DFT results

the reaction Rh(acac)(cod)* → Rh(cyclo[CH2CH2CHCHCH2CHCHCH])(acac)* + H* on Rh(111) precovered with 15.9 Zn per nm² (1.57 nm² cell, acac: acetylacetonate, cod: 1,5-cyclooctadiene) was studied in harmonic transition-state theory on optB88-vdW//rev-vdW-DF2 (remark: the same calculation in rev-vdW-DF2 missed its lab check on clean surfaces' barriers; may be too fast, as any rise to the separated fragments isn't counted), where its log10 of the forward rate constant in s⁻¹ (200 °C) equals -1.4, its log10 of the forward rate constant in s⁻¹ (300 °C) equals 1.2, its log10 of the forward rate constant in s⁻¹ (400 °C) equals 3.1 and its log10 of the reaction probability per collision from the gas (300 °C) equals -7.7.
the reaction SiH2OC(CH3)(CHC(CH3)(O))* → acac* + SiH2* on Ir(100) (acac: acetylacetonate) was studied in harmonic transition-state theory on RPBE//rev-vdW-DF2 (remark: the saddle is mainly another motion than the bond's breaking; further bonds break past the saddle), where its log10 of the forward rate constant in s⁻¹ (200 °C) equals 10.7, its log10 of the forward rate constant in s⁻¹ (300 °C) equals 11.0, its log10 of the forward rate constant in s⁻¹ (400 °C) equals 11.3 and its log10 of the backward rate constant in s⁻¹ (300 °C, per site at unit coverages) equals 8.9.